InNZr$_{2}$ (P6$_{3}$/mmc) was studied in r2SCAN+rVV10, where its net magnetization equals 0.00 μB per atom.